Within a mean-field microkinetic model on rev-vdW-DF2 (worse than guessing on published processes), CoCl2/Si3H8 thermal ALD of CoSi2 (CoCl2 dosed first) on Co/Si-terminated CoSi2(110) (doses: 10 Pa for 2 s then 100 Pa for 10 s, with 5 s purges) (remark: this model missed its lab check; growth may be false or begin too cold, as the functionals may put it too far downhill; growth from the precursor alone may be false; some by-products' volatility is assumed; rests on which adsorbates are assumed to crowd each other; the precursor would condense; the film may be impure; a dose's limit may be the assumed depth at some temperatures; near this end, growth may be false, as a reactant would probably just condense) is found to have a minimum temperature of the ALD window, scanned from 50 to 400 °C of 75 °C and a maximum ALD window temperature in a 50–400 °C scan of 175 °C.
Within a mean-field microkinetic model on optB88-vdW//rev-vdW-DF2 (worse than guessing on published processes), Ir growth on Ir(100) by thermal ALD with alternating Ir(EtCp)(chd) and H2O pulses (doses: 10 Pa for 2 s then 100 Pa for 10 s, with 5 s purges, chd: 1,3-cyclohexadiene) (remark: this model missed its lab check; the model has no sink for the precursor's carbon, so any that stays limits growth) is found to have a minimum temperature of the ALD window, scanned from 50 to 400 °C of 250 °C.
Within a mean-field microkinetic model on r2SCAN+rVV10//rev-vdW-DF2 (worse than guessing on published processes), thermal NiCp(NO)/O2 ALD of Ni on Ni(111) (doses: 10 Pa for 2 s then 100 Pa for 10 s, with 5 s purges) (remark: this model missed its lab check; the growth of metal is probably false, as such processes give oxides; the model has no sink for the precursor's carbon, so any that stays limits growth; saturation is unsure, as dense layers rebuild the surface) is found to have a minimum temperature of the ALD window, scanned from 50 to 400 °C of 375 °C.
a three-step thermal ALD process for MoSi2 with a MoOCl4 dose, a SiH4 dose and a H2 dose, in that order, on Mo/Si-terminated tetragonal MoSi2(110) (doses: 10 Pa for 2 s then 100 Pa for 10 s then 100 Pa for 10 s, with 5 s purges) was studied in a mean-field microkinetic model on optB88-vdW//rev-vdW-DF2 (worse than guessing on published processes) (remark: this model missed its lab check; some by-products' volatility is assumed; a dose's limit may be the assumed depth at some temperatures), where its minimum temperature of the ALD window, scanned from 50 to 400 °C equals 375 °C and its maximum ALD window temperature in a 50–400 °C scan equals 400 °C.
thermal ALD of Ru on Ru(10-11) from Ru(trimethylenemethane)(CO)3, followed by O2 (doses: 10 Pa for 2 s then 100 Pa for 10 s, with 5 s purges, tmm: trimethylenemethane) was studied in a mean-field microkinetic model on RPBE//rev-vdW-DF2 (worse than guessing on published processes) (remark: this model missed its lab check; the model has no sink for the precursor's carbon, so any that stays limits growth; saturation is unsure, as dense layers rebuild the surface), where its minimum temperature of the ALD window, scanned from 50 to 400 °C equals 125 °C.
Within a mean-field microkinetic model on rev-vdW-DF2 (worse than guessing on published processes), thermal ALD of TiSi2 films on a (021)-oriented, Si-terminated C49-TiSi2 substrate (axes a < c < b) by successive exposures to TiF4 and SiH4 (doses: 10 Pa for 2 s then 100 Pa for 10 s, with 5 s purges) (remark: this model missed its lab check; some by-products' volatility is assumed; a dose's limit may be the assumed depth at some temperatures) is found to have a minimum temperature of the ALD window, scanned from 50 to 400 °C of 200 °C and a maximum ALD window temperature in a 50–400 °C scan of 400 °C.
thermal atomic layer deposition of Mo on Mo(110) using Mo(CH2CHCHCH2)3, O3 and H2, pulsed in that order (doses: 10 Pa for 2 s then 100 Pa for 10 s then 100 Pa for 10 s, with 5 s purges) was studied in a mean-field microkinetic model on r2SCAN+rVV10//rev-vdW-DF2 (worse than guessing on published processes) (remark: this model missed its lab check; depends on steps whose barriers are unknown; the precursor already loosens a ligand as it lands; the model has no sink for the precursor's carbon, so any that stays limits growth; saturation is unsure, as dense layers rebuild the surface), where its minimum temperature of the ALD window, scanned from 50 to 400 °C equals 400 °C.